Q: What does r²SCAN+rVV10 give for Ca2InBi3 (space group C2/c)?
A: The imaginary part of the dielectric constant due to interband transitions at 0.5 eV is 79, the imaginary part of the dielectric constant due to interband transitions at 0.75 eV is 50, the imaginary part of the dielectric constant due to interband transitions at 1 eV is 36, the imaginary part of the dielectric constant due to interband transitions at 1.25 eV is 30, the imaginary part of the dielectric constant due to interband transitions at 1.5 eV is 26 and the imaginary part of the dielectric constant due to interband transitions at 2 eV is 15.

Task: estimate the r2SCAN meta-GGA result for Bi6NbO12 (space group R-3).
Answer: electric field gradient Vzz at Bi -22.6 ×10²¹ V/m², EFG asymmetry (Bi) 0.57, magnitude of e²qQ/h at the Bi site 230 MHz, highest-frequency Bi NQR line 37.3 MHz, electric field gradient Vzz at Nb 0.71 ×10²¹ V/m² and EFG asymmetry (Nb) 0.00